First-principles data

β-SiC, ε_[110] = +3%, uniaxial
functional: GGA-PBEsol
lowest zone-centre optic mode frequency (negative when imaginary): 750.6 cm-1
mean electronic dielectric constant ε∞: 7.147
direction-averaged n(0): 2.674
measured: unstrained SiC (3C, F-43m): electronic permittivity = 6.38 (298 K), refractive index = 2.7 (at 500 nm)

beta-quartz SiO2
functional: non-SCC DFTB (tight binding)
lowest zone-centre optic mode frequency (negative when imaginary): -50.39 cm-1

ThOSe [P4/nmm], on the lattice of ThOTe
functional: GGA-PBEsol
lowest zone-centre optic mode frequency (negative when imaginary): 72.35 cm-1

cubic intermetallic NbMnCoAl [F-43m, #216], -1.5% (001) biaxial strain
functional: PW91
lowest zone-centre optic mode frequency (negative when imaginary): 214.4 cm-1

rhombohedral Zn2SeTe [R3m, #160]
functional: PET-OMAD-S+D3(BJ) (machine-learned potential)
lowest zone-centre optic mode frequency (negative when imaginary): 41.14 cm-1

cubic CsO4Cl [F-43m], +0.8% biaxial strain in the (001) plane
functional: PET-MAD-S 1.6 (machine-learned potential)
lowest zone-centre optic mode frequency (negative when imaginary): 56.68 cm-1

YScGaN3 [P3m1]
functional: GGA-PBEsol
lowest zone-centre optic mode frequency (negative when imaginary): 93.60 cm-1
mean electronic dielectric constant ε∞: 9.815
direction-averaged n(0): 3.133

cubic lead aluminum tantalum oxide (Pb2AlTaO6) [Fm-3m, #225], cell parameters taken from Ba2AlTaO6
functional: GGA-PBE
lowest zone-centre optic mode frequency (negative when imaginary): -50.39 cm-1

trigonal scandium copper aluminum oxide (ScCu2AlO4) [P312, #149]
functional: SevenNet-0 (machine-learned potential)
lowest zone-centre optic mode frequency (negative when imaginary): 43.66 cm-1

monoclinic La2GeSiO7 [Cm, #8]
functional: GGA-PBEsol
lowest zone-centre optic mode frequency (negative when imaginary): 57.69 cm-1
mean electronic dielectric constant ε∞: 3.522
direction-averaged n(0): 1.877

orthorhombic SnSi3C2Ge2 [Pmm2, #25]
functional: MACE-MPA-0 (machine-learned potential)
remark: doubtful: it relaxed to a cell whose proportions differ from the given one's by over 8%
lowest zone-centre optic mode frequency (negative when imaginary): 74.35 cm-1

CdCu3O4 [Pm-3m]
functional: revPBE
lowest zone-centre optic mode frequency (negative when imaginary): 101.0 cm-1

tetragonal indium gallium telluride (InGaTe2) [P4/mmm, #123]
functional: MACE-MPA-0 (machine-learned potential)
lowest zone-centre optic mode frequency (negative when imaginary): 25.92 cm-1

rhombohedral GeS [R3m, #160]
functional: rev-vdW-DF2
lowest zone-centre optic mode frequency (negative when imaginary): 113.0 cm-1

SnCSi2O8 [Pmmm]
functional: MACE-MPA-0 (machine-learned potential)
lowest zone-centre optic mode frequency (negative when imaginary): -808.0 cm-1

orthorhombic magnesium copper phosphide (MgCuP) [Pnma, #62], -1% (100) biaxial strain
functional: SevenNet-l3i5 (machine-learned potential)
lowest zone-centre optic mode frequency (negative when imaginary): 74.67 cm-1